BeO2Rb2 (P21/c, No. 14) was studied in r2SCAN meta-GGA, where its density equals 3.88 g/cm³ and its cohesive energy equals 4.13 eV/atom.
Within r2SCAN meta-GGA, Ag2Ba (P6/mmm, No. 191) is found to have a density of 6.55 g/cm³, an energy above competing phases of -33 meV/atom, a cohesive energy of 2.88 eV/atom and a states at Fermi level of 0.35 per eV per atom.
KHgSbS3 (C2/c) was studied in r2SCAN+rVV10, where its density equals 4.80 g/cm³, its energy above competing phases equals 1 meV/atom and its cohesive energy equals 2.94 eV/atom.
Within r2SCAN+rVV10, Be3KLaO5 (P321, No. 150) is found to have a density of 3.61 g/cm³, an energy above competing phases of 205 meV/atom and a cohesive energy of 5.88 eV/atom.